First-principles data

Compound & Space group & System & Theory & Bulk modulus B$_0$ [GPa] \\
\hline
TiGaRuIr & F-43m & 1 + 1 superlattice & SevenNet-l3i5 (machine-learned potential) & 234 \\